DFT results

1. C6H6N2O2 (P21/c): r2SCAN+rVV10 elastic constant (C44) 7.5 GPa, elastic constant (C55) 11.7 GPa, elastic constant (C66) 18.9 GPa, elastic constant (C15) -2.5 GPa, elastic constant (C25) 0.3 GPa, elastic constant (C35) -14.4 GPa